borophosphosilicate glass (Si₂₈B₆P₄O₇₅, B:P:Si = 3:2:14), reaction P-O + HCl → P-Cl + H-O of one molecule with one P-O bond, at one 1.57 Å bond picked for a low transition state, with the attacked P bonded to 4 O, and the leaving O to 1 P and 1 Si at an angle of 151° to the bond, before the molecule comes / r²SCAN+rVV10 (remark: the glass is a bond-switching model) / net charge on the attacked P by Bader partitioning 3.77 e / net Bader charge on the departing O -1.60 e